| formula | symmetry | theory | remark | bulk modulus [GPa] |
|---|---|---|---|---|
| RuMo2TiN2 | Imm2 | GGA-PBEsol | - | 281 |
| Ta2WV2 | R-3m | GGA-PBEsol | - | 221 |
| Ru3Ti2Hf | P4/mmm | GGA-PBEsol | - | 225 |
| NbLuN2 | P63/mmc | GGA-PBEsol | - | 266 |
| CuAuPd4 | P4/mmm | PET-MAD-S 1.6 (machine-learned potential) | - | 160 |
| InCuBr4 | I-4 | GGA-PBEsol | - | 7 |
| NiPtCo2Fe2 | P4/mmm | HSE | - | 179 |
| Mo2LaSi2N | I4/mmm | SevenNet-l3i5 (machine-learned potential) | doubtful: the cell is unstable against strain in DFT | 179 |